{"formula": "Zn6AgTi7O21", "sg": "P1", "case": "middle pair", "xc": "r²SCAN", "shortest distance between the two Ag atoms [Å]": 4.987}
{"formula": "LaCu2GeSi", "sg": "#107", "case": "neutral point defect Cu_{La}, vs. pure elements, 25 atoms/cell", "xc": "vdW-DF3-opt2", "remark": "doubtful: it includes the strain energy of another functional's geometry", "defect formation energy [eV]": 4.93}